First-principles data

r2SCAN gives the (112) surface of SrPd2Al2 (P4/nmm) a surface energy of 1.02 J/m².

r2SCAN gives the (211) surface of CoNiBe2 (I4/mmm) (no spin) a surface energy of 3.28 J/m².

r2SCAN predicts that the (010) surface of Sc₃C₄ (No. 13) has a surface energy of 1.45 J/m².

r2SCAN predicts that the (124) surface of AlZn₃PS₃ (No. 38) has a surface energy of 0.67 J/m².

r2SCAN+rVV10 gives the (110) surface of AlAuTe₂ (No. 122) a surface energy of 0.32 J/m².

r2SCAN+rVV10 predicts that the (001) surface of ReHf₂H (No. 71) has a surface energy of 2.23 J/m².

r2SCAN predicts that the (101) surface of IrCaSi (No. 62) has a surface energy of 0.80 J/m².

r2SCAN gives the (001) surface of hafnium sesquioxide (No. 115) a surface energy of 1.56 J/m².

r2SCAN gives the (112) surface of GaGe6As (I-42m) (remark: may be polar) a surface energy of 0.99 J/m².

r2SCAN gives the (0001) surface of Zr2BSe (R-3m) a surface energy of 1.29 J/m².

r2SCAN predicts that the (0001) surface of Al₃Si₂ (No. 166) has a surface energy of 0.77 J/m².

r2SCAN gives the (230) surface of NbAl₂LiN₄ (No. 31) a surface energy of 1.78 J/m².

r2SCAN gives the (111) surface of fluorite-type PtGa2 (Fm-3m) a surface energy of 0.97 J/m².

r2SCAN predicts that the (013) surface of Ga₂ZnIr₂RuGe₂ (No. 34) (remark: may be polar) has a surface energy of 1.57 J/m².

r2SCAN+rVV10 gives the (103) surface of Ag2ZnGeTe4 (I-4) a surface energy of 0.47 J/m².

r2SCAN predicts that the (001) surface of Au₂Pd₅O₈ (No. 12) has a surface energy of 1.17 J/m².

r2SCAN predicts that the (213̄0) surface of Hg₃Pd₂La (No. 191) has a surface energy of 0.63 J/m².

r2SCAN predicts that the (0001) surface of niobium gallium carbide MAX phase has a surface energy of 2.40 J/m².

r2SCAN gives the (011̄2) surface of Ta₂CaSbO₃N₃ (No. 146) a surface energy of 1.01 J/m².

r2SCAN gives the (001) surface of Ti₇ScNaO₁₆ (No. 25) (remark: may be polar) a surface energy of 0.45 J/m².

r2SCAN+rVV10 predicts that the (111) surface of K₃TeSeSCl (No. 6) (remark: may be polar) has a surface energy of 0.32 J/m².

r2SCAN gives the (110) surface of CdSbP (No. 76) a surface energy of 0.45 J/m².

r2SCAN gives the (116) surface of MgPd4Al3 (I4/mmm) a surface energy of 1.46 J/m².

LDA gives the (331) surface of half-Heusler NiTiSb (spin-paired calculation) a surface energy of 1.44 J/m².